DFT results

monoclinic BaCuB2O5 (space group C2, no. 5) by PBEsol => high-frequency relative permittivity 4.16
monoclinic calcium metavanadate (space group C2/m, no. 12) by PBE0 (remark: it relaxed far from the starting structure) => high-frequency relative permittivity 3.26
alpha-CsCl (space group Pm-3m) by HSEsol => high-frequency relative permittivity 2.79 [experiment: electronic permittivity = 2.6 (CsCl type, infrared reflectivity oscillator fit)]
monoclinic strontium gallate (space group P2_1/c, no. 14) by PBE0 => high-frequency relative permittivity 3.02